First-principles data

With transition-state theory on rev-vdW-DF2//r2SCAN+rVV10, we obtain for the reaction Hf(NMe2)4 → C8H23HfN4* + H* (by C-H scission; Hf(NMe2)4 = tetrakis(dimethylamido)hafnium) at a full inhibitor layer of hexafluoroacetylacetone (enol) (bound by Hhfac → C5HO2F6* + ½ H2; 2.5 per nm²) on bare ruthenium(0001) (supercell area 1.57 nm², p_gas = 10 Pa) (remark: not checked against measurements; the inhibitors move aside, over an unknown barrier; with estimated vibrations) a Arrhenius activation energy of the reaction from the adsorbed state (250 °C) of 0.70 eV, a log10 of the rate constant of the reaction from the adsorbed state in s⁻¹ (250 °C) of 1.9 and a log10 of the reaction probability per collision (250 °C) of -11.3.
With transition-state theory on HSE06-D3(BJ)//r2SCAN+rVV10, we obtain for the reaction [C2H3O2]* + Mo(CO)6 → [C2H3O2]Mo(CO)5* + CO at a full inhibitor layer of acetic acid (bound by AcOH + OH* → C2H3O2* + H2O; 3.4 per nm²) on amorphous SiO₂ with 4.1 OH/nm² (supercell area 1.45 nm², p_gas = 10 Pa) (remark: not checked against measurements; from a constrained structure, not a true saddle; one patch of a glass that a learned potential made; the slab has a lower form; with estimated vibrations) a Arrhenius activation energy of the reaction from the adsorbed state (250 °C) of 1.48 eV, a log10 of the rate constant of the reaction from the adsorbed state in s⁻¹ (250 °C) of -1.8, a log10 of the reverse rate constant in s⁻¹ (250 °C) of 6.0 and a log10 of the reaction probability per collision (250 °C) of -12.3.
With transition-state theory on ωB97M-V//r2SCAN+rVV10, we obtain for the reaction O-H* + HfCp2Cl2 → O-Hf(C5H5)2Cl* + HCl (HfCp2Cl2 = dichlorobis(cyclopentadienyl)hafnium) on amorphous HfO₂ with 6.7 OH/nm² (supercell area 1.19 nm², p_gas = 10 Pa) (remark: r2SCAN+rVV10 missed its lab check on sticking probabilities; one patch of a glass that a learned potential made) a Arrhenius activation energy of the reaction from the adsorbed state (250 °C) of 0.81 eV, a log10 of the rate constant of the reaction from the adsorbed state in s⁻¹ (250 °C) of 5.6, a log10 of the reverse rate constant in s⁻¹ (250 °C) of 11.8 and a log10 of the reaction probability per collision (250 °C) of 0.0.
With transition-state theory on rev-vdW-DF2//r2SCAN+rVV10, we obtain for the reaction phenol → OPh* + H* (by O-H scission) on bare tungsten(110) (supercell area 1.13 nm², p_gas = 10 Pa) (remark: this method missed its lab check on sticking probabilities) a Arrhenius activation energy of the reaction from the adsorbed state (250 °C) of 0.18 eV, a log10 of the rate constant of the reaction from the adsorbed state in s⁻¹ (250 °C) of 11.3, a log10 of the reverse rate constant in s⁻¹ (250 °C) of 0.2 and a log10 of the reaction probability per collision (250 °C) of 0.0.
With transition-state theory on rev-vdW-DF2//r2SCAN+rVV10, we obtain for the reaction Ru(C6H6)(chd) → Ru(chd)* + C6H6* (and then C6H6 leaves to the gas; Ru(C6H6)(chd) = (benzene)(1,3-cyclohexadiene)ruthenium) on TiN (100), bare (supercell area 1.16 nm², p_gas = 10 Pa) (remark: this method missed its lab check on sticking probabilities; a higher saddle may lie on the way; the adsorbed molecule has a nearly broken bond) a Arrhenius activation energy of the reaction from the adsorbed state (250 °C) of 0.23 eV and a log10 of the rate constant of the reaction from the adsorbed state in s⁻¹ (250 °C) of 11.4.
With transition-state theory on r2SCAN+rVV10, we obtain for the reaction HfCp(NMe2)3 → C11H22HfN3* + H* (by C-H scission; HfCp(NMe2)3 = (cyclopentadienyl)tris(dimethylamido)hafnium) at a full inhibitor layer of 3-hexyne (bound by hexyne → C6H9* + ½ H2; 2.7 per nm²), less one molecule per cell, on bare copper(111) (supercell area 1.48 nm², p_gas = 10 Pa) (remark: not checked against measurements; an unconfirmed saddle; the inhibitors move aside, over an unknown barrier; with estimated vibrations) a Arrhenius activation energy of the reaction from the adsorbed state (250 °C) of 0.91 eV, a log10 of the prefactor of the reaction from the adsorbed state in s⁻¹ (250 °C) of 12.7, a log10 of the rate constant of the reaction from the adsorbed state in s⁻¹ (250 °C) of 4.0, a log10 of the reverse rate constant in s⁻¹ (250 °C) of 8.6 and a log10 of the reaction probability per collision (250 °C) of -6.6.
With transition-state theory on r2SCAN+rVV10, we obtain for the reaction O-H* + MoO2Cl2 → O-MoO2Cl* + HCl at a full inhibitor layer of (dimethylamino)trimethylsilane (bound by SiMe3(NMe2) + H* → SiC3H9* + C2H7N; 2.7 per nm²) on amorphous Al2O3 with 7.2 OH per nm² (1.11 nm² cell, gas at 10 Pa) (remark: not checked against measurements; one patch of a glass that a learned potential made; the slab has a lower form; with estimated vibrations) a Arrhenius activation energy of the reaction from the adsorbed state (400 °C) of 0.73 eV, a log10 of the prefactor of the reaction from the adsorbed state in s⁻¹ (400 °C) of 11.8, a log10 of the rate constant of the reaction from the adsorbed state in s⁻¹ (400 °C) of 6.3, a log10 of the reverse rate constant in s⁻¹ (400 °C) of 12.2 and a log10 of the reaction probability per collision (400 °C) of -6.3.
Calculations on the reaction Mo(CO)6 → Mo(CO)5* + CO on β-Si3N4(0001) with 6.0 OH and 6.0 NH per nm² (1.50 nm² cell, gas at 10 Pa) with transition-state theory on optB88-vdW//r2SCAN+rVV10 (remark: r2SCAN+rVV10 missed its lab check on sticking probabilities; the slab has a lower form) yield a Arrhenius activation energy of the reaction from the adsorbed state (250 °C) of 1.43 eV, a log10 of the rate constant of the reaction from the adsorbed state in s⁻¹ (250 °C) of -0.5, a log10 of the reverse rate constant in s⁻¹ (250 °C) of 8.3 and a log10 of the reaction probability per collision (250 °C) of -12.0.